{"compound": "GaPbIO6", "space_group": "P312", "method": "sX-LDA", "calculated smallest direct gap [eV]": 3.284}